Formula & System & Theory & Remark & Result \\
\hline
RP-phase Ca4Ti3O10 & (001) film at +2% biaxial strain, space group Pc & HSE06 on r2SCAN+rVV10 geometries & not checked against measurements; the Ruddlesden-Popper cell can't hold tilts that may lower it & calculated E_gap 4.10 eV \\
monoclinic P21/c HfO2 co-doped with La (6.25%) and P (6.25%) on the cation sublattice & no applied stress, one SQS realization with cell contents Hf28La2P2O64 & r2SCAN+rVV10 & not checked against measurements & calculated E_gap (counting any defect levels) 4.24 eV \\
8-formula-unit SrHfO3 perovskite supercell with 2 Sn substituted for Hf & one quasirandom arrangement, vanishing stress tensor, sp. gr. P21/m & DFT (LDA) & not checked against measurements & calculated E_gap 3.89 eV \\
α-In2Se3-type AlInSe3 monolayer ordered Se-Al-Se-In-Se upward & geometry optimized from a polar guess, CN 4 metal at the bottom and CN 6 metal at the top & r2SCAN+rVV10 & not checked against measurements; another form is lower than the polar one & calculated E_gap 1.52 eV \\
wurtzite-type GaN with calcium substituted on 25% and tin on 25% of the cation sites & zero stress, one Ga24Ca12Sn12N48 SQS supercell, best unconstrained minimum-energy path found for switching 48 f.u. & HSE06 on r2SCAN+rVV10 geometries & - & calculated E_gap (at the transition state) 1.24 eV \\
a bilayer of GaSe-type GaInTe2 (Te-In-Ga-Te from the bottom) on GaSe-type GaInTe2 (Te-Ga-In-Te from the bottom) in AbbA CbbC stacking & sites lettered from the bottom, anions in capitals & HSE06 on r2SCAN+rVV10 geometries & not checked against measurements & calculated E_gap 1.62 eV \\
wurtzite AlN with Be on 12.5% of the cation sites and Ti on 12.5% of the cation sites & stress-free, one quasi-random Al36Be6Ti6N48 cell, lowest unconstrained path found for polarization reversal in 48 formula units & HSE06 on r2SCAN+rVV10 geometries & - & calculated E_gap (at the transition state) 2.68 eV \\
V-doped anatase TiO2 (4 V on Ti sites and 1 Ti vacancy per 12 formula units) & lowest-energy configuration found, zero stress, space group P1 & DFT-PBEsol & not checked against measurements & calculated E_gap 1.85 eV \\
TiO2 (anatase, 16 f.u.) with In on 1 of the Ti sites and F on 1 of the O sites & Pmm2 symmetry, lowest in energy of the configurations tested, relaxed at zero stress & HSE06 on r2SCAN+rVV10 geometries & not checked against measurements & calculated E_gap 3.71 eV \\
iron-doped AlN, hexagonal BN-like polymorph with planarity enforced, 8.33% cation-site doping & no applied stress, one SQS realization with cell contents Al44Fe4N48 & DFT-PBEsol & the same calculation in HSE06 missed its lab check & calculated E_gap (counting any defect levels) 0.19 eV \\
polar orthorhombic (Pca21) Hf0.5Zr0.5O2 with Ti on 12.5% of the cation sites & clamped to the polar phase's (111) plane at -2% biaxial strain, in its own lowest orientation, one quasi-random Hf14Zr14Ti4O64 cell & HSE06 on r2SCAN+rVV10 geometries & not checked against measurements & calculated E_gap (counting any defect levels) 4.70 eV \\
tetragonal (P42/nmc) ZrO2 with N on 3.12% of the anion sites and compensating vacancies on 1.56% of the O sites & clamped to the polar phase's (001) plane at 0% biaxial strain, in its own lowest orientation, Zr32O61N2 cell & HSE06 on r2SCAN+rVV10 geometries & not checked against measurements & calculated E_gap (counting any defect levels) 4.92 eV \\
wurtzite-type AlN with calcium substituted on 16.7% and hafnium on 16.7% of the cation sites & 0% biaxially strained (0001) film, disorder represented by a single Al32Ca8Hf8N48 SQS, concerted polarization flip through the flat-layered hexagonal structure & HSE06 on r2SCAN+rVV10 geometries & - & calculated E_gap (at the transition state) 1.92 eV \\
perovskite BaTiO3:Nd,Al (3 Nd_Ba + 3 Al_Ti per 8 f.u.) & stress-free P1 structure, one SQS configuration & HSE06 on r2SCAN+rVV10 geometries & not checked against measurements; 4f levels left out & calculated E_gap 3.29 eV \\
antipolar orthorhombic (Pbca) HfO2 with La on 6.25% of the cation sites, compensating vacancies on 1.56% of the O sites and uncompensated vacancies on 1.56% of the O sites & stress-free, one quasi-random Hf30La2O62 cell & DFT (LDA) & not checked against measurements & calculated E_gap (counting any defect levels) 0.30 eV \\
wz-Al0.75Sc0.25N with O impurities on 6.25% of anion lattice sites, compensated by vacancies on 2.08% of cation lattice sites & 0% biaxially strained (0001) film, disorder represented by a single Al35Sc12N45O3 SQS, concerted polarization flip through the flat-layered hexagonal structure & HSE06 on r2SCAN+rVV10 geometries & - & calculated E_gap (at the transition state) 3.08 eV \\